First-principles data

crystal & system & functional & remark & result \\
\hline
attack of two HF molecules in water that cleaves the Zr–O bond of Zr(OH)3-OZr(OH)3 (a molecular model of ZrO2) & with 3 extra waters treated explicitly, 1 mol L⁻¹ preassembled etchant, metal first coordinates the incoming group & LC-ωPBE-D3(BJ)/SMD//B3LYP-D4 & this method missed its lab check; includes the metal's uptake of water; the metal may hold too few waters; forms with a further bridge, which can be much lower, were left out & ΔG(TS4) vs. separated reactants (2 H transfers, 25 °C) -128.3 kJ/mol; Int4 free energy relative to the separate reactants at 25 °C (bond whole, new non-water group on the metal) -133.9 kJ/mol; Gibbs free energy of the fifth transition state (Zr–O bond cleavage) relative to the separated reactants at 25 °C -128.2 kJ/mol; Gibbs free energy change from the separated reactants to the product complex at 25 °C -159.3 kJ/mol \\
aqueous Si(OH)F2-GeH3 + HF2⁻ reaction (Si–Ge cleavage, SiGe cluster model) & explicit solvation by 3 further H2O, 1 mol dm⁻³ etchant, by an associative mechanism & LC-ωPBE-D3(BJ)/SMD//B3LYP-D4 & this method missed its lab check; in ωB97M-V/SMD it lies below a neighboring minimum, so is no barrier from that side & relative Gibbs energy of TS4 (hydrogen transfer, 25 °C, separated reactants taken as zero) 31.6 kJ/mol; G_rel (TS5, H transfer, 25 °C, zero at separated reactants) 22.2 kJ/mol \\
aqueous SiF3-NHCH3 + OH⁻ reaction (Si–N cleavage, SiCN cluster model) & explicit solvation by 3 further H2O, 1 mol dm⁻³ etchant, by an associative mechanism & r2SCAN-D4/SMD//B3LYP-D4 & this method missed its lab check & relative Gibbs energy of TS4 (Si-N bond breaking, 25 °C, separated reactants set to zero) -59.2 kJ/mol; Gibbs free energy change from the separated reactants to the product complex at 25 °C -110.8 kJ/mol \\
aqueous In(OH)2(H2O)-AsH2 + HF2⁻ reaction (In–As cleavage, InAs cluster model) & plus 3 explicit H2O, etchant conc. 1 M, route beginning with attachment of the incoming group to the metal & r2SCAN-D4/SMD//B3LYP-D4 & this method missed its lab check; the vibrations don't confirm a saddle; includes the metal's uptake of water; the metal may hold too few waters & relative Gibbs energy of TS4 (In-As bond breaking, 25 °C, separated reactants set to zero) 14.2 kJ/mol \\